First-principles data

optB86b-vdW on r2SCAN geometries predicts that Ge migration by the vacancy mechanism in W (Pm-3n) (on W's site, paired with a vacancy of W) (remark: not checked against measurements) has an Em (3D) of 2.68 eV, an energy of the highest solute–vacancy exchange transition state above the lowest-energy solute–vacancy pair of 1.36 eV and a solute–vacancy binding energy (positive = attractive) of 0.43 eV.

RPBE on r2SCAN geometries gives vacancy-assisted Ge migration in zirconium(IV) carbide (ZrC) (Fm-3m, no. 225) (on the Zr sublattice, in a pair with one Zr vacancy) (remark: not checked against measurements; a lower path may be missing; activation energies built on it missed their lab check) an Em (3D) of 4.65 eV and an energy of the highest solute–vacancy exchange transition state above the lowest-energy solute–vacancy pair of 1.42 eV.

HSE06 gives diffusion of B-site Zr via B vacancies in c-boron monoarsenide (path: the lowest for long-range travel, charge -2) (remark: not checked against measurements) a migration barrier of 2.88 eV.

r²SCAN predicts that migration of the Ti interstitial in alpha-quartz germanium(IV) oxide (P3_121, no. 152) (path: the lowest for long-range travel, charge +2) (remark: not checked against measurements) has a migration barrier of 2.30 eV, a migration volume (positive if pressure raises the barrier) of -13.6 Å3, a rate of change of the diffusion barrier with equibiaxial tensile strain in the (001) plane of 75 meV/%, a smallest signed change in migration barrier per unit tensile strain over all orientations, uniaxial stress along [100] of 7 meV/% and a maximum strain derivative of the migration barrier over orientations, uniaxial stress along [100] (tensile strain positive) of 39 meV/%.

RPBE on r2SCAN geometries predicts that migration of the Ti interstitial in hafnium(IV) carbide (HfC) (Fm-3m, no. 225) (remark: not checked against measurements) has an Em (3D) of 1.73 eV and a dissolution energy of Ti at the rate-limiting saddle point (reference: bulk titanium) of 8.77 eV.

optB86b-vdW on r2SCAN geometries gives Bi migration by the vacancy mechanism in MoSi2 (I4/mmm) (on Si's site, paired with a vacancy of Si) (remark: not checked against measurements; activation energies built on it missed their lab check) an in-plane migration barrier, (001) plane of 0.99 eV, an upper-bound activation energy for migration in three dimensions of 1.81 eV and an energy of the highest solute–vacancy exchange transition state above the lowest-energy solute–vacancy pair of 0.40 eV.

RPBE on r2SCAN geometries gives Nb migration by the vacancy mechanism in HfB2 (P6/mmm) (on Hf's site, paired with a vacancy of Hf) (remark: not checked against measurements; activation energies built on it missed their lab check) an in-plane migration barrier, (001) plane of 6.79 eV, an upper-bound activation energy for migration in three dimensions of 8.55 eV and an energy of the highest solute–vacancy exchange transition state above the lowest-energy solute–vacancy pair of 6.79 eV.

optB86b-vdW on r2SCAN geometries gives migration of the Nb interstitial in zirconium(III) nitride (ZrN) (Fm-3m, no. 225) (remark: not checked against measurements) an Em (3D) of 1.12 eV and a dissolution energy of Nb at the rate-limiting saddle point (reference: bulk niobium) of 11.24 eV.